formula	symmetry	functional	m_h* (harmonic average over directions) [m₀]
Pb2AlNbO6	P4/mmm, #123	LAK	0.542